First-principles data

HfAl [P4/mmm], at the lattice parameters of TiAl by r2SCAN meta-GGA → elastic Debye temperature θD 391.4 K